First-principles data

tetragonal LaTcOsGe₂ [I-4m2]; r2SCAN+rVV10; volume per atom 18.9 Å3/atom